Simulation summary

The initial uptake of HfCl4 after the inhibitor dichlorodimethylsilane (100 Pa; a layer with a one-molecule gap in each cell wherever it stays) on W(110) (clean) vs. a-SiO2 (4.1 OH nm⁻²) (10 Pa precursor partial pressure) was studied in transition-state theory on rev-vdW-DF2//r2SCAN+rVV10 (no better than guessing on published processes) (remark: this method missed its lab check on sticking probabilities; first steps on ideal surfaces, not a film's selectivity; one patch of a glass that a learned potential made; the slab has a lower form; this approach missed its lab check on selectivity; uptake on W(110) may be too high), where its log10 of the uptake rate on W(110) over that on SiO2 (150 °C) equals 0.1, its log10 of the uptake rate on W(110) over that on SiO2 (250 °C) equals 0.4 and its log10 of the uptake rate on W(110) over that on SiO2 (350 °C) equals 1.0.
The reaction Sn(CH3)2* + 2 F* → Sn vacancy + SnF2(CH3)2(g) at a top Sn atom (originally bonded to 6 F) on SnF4 (001) (surface area of 1.65 nm² per cell) was studied in HSE06-D3(BJ)//r2SCAN+rVV10 (remark: not checked against measurements; a state may be metastable), where its desorption energy of the etch product equals 3.06 eV.
The P_Mg defect in rock-salt MgO (defect charge +1, concentration 1e20 cm⁻³, carrier-phonon scattering not included) was studied in r2SCAN + T-matrix and Boltzmann transport (remark: this method missed its lab check on dopants that give free carriers; the defect's scattering is probably a little low), where its mean phonon-defect scattering rate from the force-constant change alone (2 THz) equals 0.74 ns⁻¹, its mean phonon-defect scattering rate from the force-constant change alone (3 THz) equals 3.7 ns⁻¹, its mean phonon-defect scattering rate from the force-constant change alone (4 THz) equals 12 ns⁻¹, its mean phonon-defect scattering rate from the force-constant change alone (6 THz) equals 98 ns⁻¹, its mean phonon-defect scattering rate from the force-constant change alone (8 THz) equals 150 ns⁻¹ and its mean phonon-defect scattering rate from the force-constant change alone (12 THz) equals 180 ns⁻¹.
Within r2SCAN+rVV10, the etch step (*Ge)2(*GeH)SiH + HF(g) → (*Ge)2SiHF + *GeH2 (HF breaking the Si-Ge dimer bond) on Si0.5Ge0.5(100)-(2×1) slab with every dimer atom bonded to a single H (reactant-state bonds at one Si centre: r(Si–H) = 1.49 Å, r(Si–Ge) = 2.38/2.39/2.44 Å, cell area = 1.22 nm²) (remark: one random arrangement of the alloy) is found to have a Si-F distance at the transition state (a bond that the reaction forms) of 2.08 Å, a Ge-H distance at the transition state (a bond that the reaction forms) of 2.05 Å, a F-H distance at the transition state (a bond that the reaction breaks) of 1.01 Å, a Si-Ge distance at the transition state (a bond that the reaction breaks) of 3.07 Å and a lower bound on the transition state's imaginary frequency of 304 cm-1.
Within transition-state theory on rev-vdW-DF2//r2SCAN+rVV10 (no better than guessing on published processes), the initial uptake of MoO2Cl2 after the inhibitor acetylacetone (enol) (100 Pa; a layer with a one-molecule gap in each cell wherever it stays) on clean Mo(110) versus hydroxylated monoclinic ZrO2(-111) with bridging OH at 4.5 per nm² (10 Pa precursor partial pressure) (remark: this method missed its lab check on sticking probabilities; first steps on ideal surfaces, not a film's selectivity; the limits are for a further step that takes 1 s or no time; this approach missed its lab check on selectivity; uptake on Mo(110) may be too high; uptake on ZrO2 is rough) is found to have a lower limit of log10 of the uptake rate on Mo(110) over that on ZrO2 (550 °C) of -4.4 and a upper limit of log10 of the uptake rate on Mo(110) over that on ZrO2 (550 °C) of 0.0.
The C_Si-Ga_Si complex in α-quartz SiO2 (charge -1, atom: O with 1 C at 1.33 Å and 1 Ga at 1.85 Å, 1.3 Å from the defect) was studied in r2SCAN meta-GGA, where its Bader charge of O (ground state) equals -1.27 e and its change in the Bader charge of O (from the perfect crystal) equals 0.36 e.
Within HSE06 on r2SCAN geometries, a Ga atom (bonded to 5 O; 3.97 Å from the defect) at interstitial H (charge -1; as H on metal; nearest metals Ga at 1.7 Å, Ga at 2.0 Å, Ga at 2.2 Å, Ga at 2.7 Å and Ga at 2.9 Å) in amorphous gallium zinc oxide with an atomic Ga:Zn ratio of 5:1 (remark: such values missed their lab check; a learned potential made the glass; usually not the lowest form at this charge) is found to have a quadrupole coupling C_Q of ⁷¹Ga of 20.4 MHz.
a pair of neutral Sr and Sb atoms in vacuum (lowest electronic state found, relative to the separated-atom limit) was studied in scalar-relativistic Hartree-Fock (remark: not checked against measurements), where its interaction energy (2.2 Å apart) equals 4.573 eV, its interaction energy (2.4 Å apart) equals 2.566 eV, its interaction energy (2.6 Å apart) equals 1.187 eV and its interaction energy (2.8 Å apart) equals 0.225 eV.